rhombohedral intermetallic Sr3Ag2Ga7 (R-3m, no. 166) by r2SCAN meta-GGA => interband imaginary permittivity ε″ at 3 eV 10, interband imaginary permittivity ε″ at 5 eV 5.1
triclinic GaH4Br (P1, no. 1) by r²SCAN+rVV10 => me*[100] 0.69 m₀, conduction-band effective mass 2° off the ac-plane normal 1.5 m₀, electron effective mass at 2° from c* 2.7 m₀
orthorhombic intermetallic FeNi2 (Cmcm, no. 63) by r2SCAN meta-GGA => energy width ΔE of the hyperbolic window 0.00 eV, mean imaginary part of the interband dielectric function from 800 to 2500 nm 33
Pt3Rh2Se10 (P-3m1) by r²SCAN+rVV10 => elastic tensor component C11 159 GPa, elastic tensor component C12 69.4 GPa, elastic tensor component C13 32.6 GPa, elastic tensor component C33 40.6 GPa, elastic tensor component C44 23.4 GPa, elastic tensor component C14 -8.2 GPa
hexagonal LiMg2RuH7 (lithium magnesium ruthenium hydride) (P6_3/mmc, no. 194) by r2SCAN meta-GGA => B0 58 GPa
rhombohedral intermetallic AuZnBi (R-3m, no. 166) by r²SCAN+rVV10 => unscreened plasma energy of the conduction electrons 7.55 eV, smallest principal value of unscreened ħω_p 6.24 eV, lowest plasmon excitation energy 10.71 eV, localised surface plasmon Q factor (−ε1/ε2) for 633 nm light 0.76, solar absorptance of an opaque sample 20 %, light transmittance τv of a 10 nm layer 20 %
tetragonal Sr2CaBiN (strontium calcium bismuth nitride) (P4/mmm, no. 123) by r²SCAN+rVV10 => average Bader charge of Sr 1.35 e, average Bader charge of Ca 1.39 e, average Bader charge of Bi -2.04 e, average Bader charge of N -2.05 e
trigonal Cs2NaRhBr6 (cesium sodium rhodium bromide) (P-3m1, no. 164) by HSE06 hybrid DFT => calculated minimum vertical gap between the valence and conduction bands 2.99 eV, calculated band gap including spin-orbit coupling 2.90 eV